Simulation summary

We ran PBEsol on TlAsF6 (R-3) (+3% biaxial strain in the (11-20) plane, other dimensions held) (remark: without LO-TO splitting) and found that its ω_max(Γ) is 644 cm⁻¹. We ran r²SCAN on YAu2Si2 (I4/mmm, tetragonal) (+4.5% shear strain between [110] and [001]) (remark: without LO-TO splitting) and found that its ω_max(Γ) is 483 cm⁻¹. When CV2 (P-3m1) (+2.4% uniaxial strain along [11-20], other dimensions held) is calculated with HISS (remark: without LO-TO splitting), the ω_max(Γ) is 727 cm⁻¹. When CsRbAuCl (F-43m) is calculated with PET-MAD-S 1.6+D3(BJ) (machine-learned potential) (remark: without LO-TO splitting), the ω_max(Γ) is 97 cm⁻¹. We ran r²SCAN on L21 TaFe2Al (remark: without LO-TO splitting) and found that its ω_max(Γ) is 348 cm⁻¹. We ran PET-OMat-S (machine-learned potential) on CaAuInGa (C2/m, monoclinic) (at 4.5 GPa) (remark: without LO-TO splitting) and found that its ω_max(Γ) is 210 cm⁻¹. We ran AM05 on La3YO (Pm-3m, cubic) (at 1 GPa) (remark: without LO-TO splitting) and found that its ω_max(Γ) is 297 cm⁻¹. When CaLaAgGa (F-43m, cubic) (on the lattice of CaLaCuGa) is calculated with HSE06 (remark: without LO-TO splitting), the ω_max(Γ) is 184 cm⁻¹. We ran r²SCAN on In4Al4PAs7 (R3m, rhombohedral) (remark: without LO-TO splitting) and found that its ω_max(Γ) is 437 cm⁻¹. We ran rev-vdW-DF2 on Te2Se (R3m, rhombohedral) (at 1 GPa) (remark: without LO-TO splitting) and found that its ω_max(Γ) is 197 cm⁻¹. When Cu2CdSiSe4 (I-42m, tetragonal) is calculated with PBEsol (remark: without LO-TO splitting), the ω_max(Γ) is 401 cm⁻¹. We ran r²SCAN on RuIn3 (P42/mnm) (+2% biaxial strain in the (110) plane) (remark: without LO-TO splitting) and found that its ω_max(Γ) is 253 cm⁻¹. We ran LDA on In2GaAsSb2 (I-4m2, tetragonal) (remark: without LO-TO splitting) and found that its ω_max(Γ) is 216 cm⁻¹. We ran PBEsol on Co4HfTaSi4 (Cmmm, orthorhombic) (remark: without LO-TO splitting) and found that its ω_max(Γ) is 560 cm⁻¹. When L12 TiIr3 (Pm-3m, cubic) (-2% biaxial strain in the (111) plane) is calculated with MACE-MPA-0 (machine-learned potential) (remark: without LO-TO splitting), the ω_max(Γ) is 223 cm⁻¹. When FrAu2CuSe2 (C2/m, monoclinic) (+2% uniaxial strain along [010]) is calculated with r²SCAN (remark: without LO-TO splitting), the ω_max(Γ) is 301 cm⁻¹. We ran r²SCAN on Rb2ZrClI3Br2 (Cm) (+3% uniaxial strain along [001], other dimensions held) (remark: without LO-TO splitting) and found that its ω_max(Γ) is 295 cm⁻¹. We ran r²SCAN on Ga2NAs (R3m, rhombohedral) (remark: without LO-TO splitting) and found that its ω_max(Γ) is 568 cm⁻¹. We ran SevenNet-l3i5 (machine-learned potential) on LaYCN2O2 (P3m1, trigonal) (at 20 GPa) (remark: without LO-TO splitting) and found that its ω_max(Γ) is 2325 cm⁻¹. We ran PBEsol on HfZr3Cu2 (P4mm, tetragonal) (on the lattice of HfZr3Au2) (remark: without LO-TO splitting) and found that its ω_max(Γ) is 179 cm⁻¹. We ran PBEsol on Ba2Au2Sn (Immm, orthorhombic) (remark: without LO-TO splitting) and found that its ω_max(Γ) is 108 cm⁻¹. When Al3NPAs (P3m1) (at 4 GPa) is calculated with PBEsol (remark: without LO-TO splitting), the ω_max(Γ) is 689 cm⁻¹. When Fr2HfF6 (P-3m1, trigonal) is calculated with PET-MAD-S 1.6 (machine-learned potential) (remark: without LO-TO splitting), the ω_max(Γ) is 556 cm⁻¹. We ran r²SCAN on cadmium cyanamide (I-42d, tetragonal) (+1.5% biaxial strain in the (100) plane) (remark: without LO-TO splitting) and found that its ω_max(Γ) is 2070 cm⁻¹.